Compound	Symmetry	Case	Theory	Remark	Result
rhombohedral LaAlO3	R-3c, #167	Mg(Al)–V(Al) complex, charge -2, atom: Mg with 5 O at 1.94 to 1.99 Å, part of the defect	DFT-r2SCAN	-	Bader charge of Mg (ground state) 1.65 e
one Mg atom on free-standing monolayer 1H-MoTe2 with O in place of one Te of the upper face	-	where it lands from below	r2SCAN+rVV10	-	Bader charge of Mg 0.51 e; Hirshfeld moment of Mg 0.00 μB; net spin moment 0.0 μB; shortest Mg-Te distance 3.22 Å
added Mg atom in a-La2Si2O7	-	charge +2, mean over cells	DFT-r2SCAN	a learned potential made the glass	Bader charge of Mg (at the start of migration) 1.76 e; net spin moment (at the start of migration) 0.0 μB; distance from Mg to its nearest atom (at the start of migration) 1.97 Å; strain energy of the glass (at the start of migration) 2.54 eV
MgO(100) (clean surface)	-	surface Mg atom (bonded to 5 O, and to O of the adsorbate; 0.1 Å above the adsorbate-free surface's top heavy atom; one of 4 alike) beside intact adsorbed Ti(OiPr)4, coverage 0.57 per nm²	r2SCAN on r2SCAN+rVV10 geometries	-	Bader charge of Mg (ground state) 1.68 e; Bader charge of Mg (with the core hole, counting its charge) 2.29 e; range of the initial-state Mg 2p3/2 shifts over the like atoms (highest less lowest) 0.08 eV
dehydrated a-SiO2 (strained, exposed Si sites, 1.4 free OH nm⁻²)	-	Mg atom (bonded to 6 C, and to O of the surface) of intact adsorbed MgCp2, coverage 0.69 per nm²	r2SCAN on r2SCAN+rVV10 geometries	one small patch, and a learned potential made the glass; the surface is metastable, as it has a lower form; partly dissociated, with a bond stretched by over 18%; at best metastable, as a reacted form is lower	Bader charge of Mg (ground state) 1.66 e; Bader charge of Mg (with the core hole, counting its charge) 2.09 e; adsorbate's gain of Bader electrons with the core hole (which overstates the charge transfer) 0.14
4H-SiC	P6_3mc, #186	Be(Si)–Mg(Si) complex, 4H polytype, charge -2, on the Si site with 4 C at 1.88 to 1.89 Å, atom: Mg with 4 C at 2.07 to 2.18 Å, part of the defect	DFT-r2SCAN	the ground state's spin is unsure	Bader charge of Mg (ground state) 1.56 e
ScAl intermetallic	Pm-3m, #221	Mg(Sc) defect	DFT-r2SCAN	-	Bader charge of Mg 1.53 e; magnetic moment of Mg 0 μB; relaxation volume -1.4 Å³; shortest Mg-Al distance 2.91 Å; shortest Mg-Sc distance 3.33 Å
Zr-site Mg in amorphous Zr41Si11N48	-	mean over sites	DFT-r2SCAN	a learned potential made the glass	Bader charge of Mg 1.70 e; Bader volume of Mg 5.3 Å³; magnetic moment of Mg 0 μB; distance from Mg to its nearest atom 2.08 Å
AuAl2	Fm-3m	Mg migration by the vacancy mechanism, on Al's site, paired with a vacancy of Al	DFT-r2SCAN	-	Bader charge of Mg (in the lowest state) 1.59 e; magnetic moment of Mg (in the lowest state) 0 μB; relaxation volume (in the lowest state) 1.0 Å³; shortest Mg-Au distance (in the lowest state) 2.67 Å; shortest Mg-Al distance (in the lowest state) 3.02 Å
gallium arsenide GaAs	-	Mg(Ga)–V(As) complex, charge -2, atom: Mg with 3 As at 2.61 to 2.72 Å and 2 Ga at 2.89 to 3.30 Å, part of the defect	DFT-r2SCAN	-	Bader charge of Mg (ground state) 1.52 e
bare Ir(111)	-	Mg atom (in C5H5Mg; bonded to 5 C, and to 3 Ir of the surface) of reacted MgCp2 (split into C5H5Mg (on Ir) and C5H5 (on Ir)), coverage 0.98 per nm²	r2SCAN on r2SCAN+rVV10 geometries	other products may be lower	Bader charge of Mg (ground state) 1.57 e; Bader charge of Mg (with the core hole, counting its charge) 1.62 e; adsorbate's gain of Bader electrons with the core hole (which overstates the charge transfer) 0.91
Hf-site Mg in amorphous Hf41Si11N48	-	mean over sites	DFT-r2SCAN	a learned potential made the glass	Bader charge of Mg 1.70 e; Bader volume of Mg 5.4 Å³; magnetic moment of Mg 0 μB; distance from Mg to its nearest atom 2.10 Å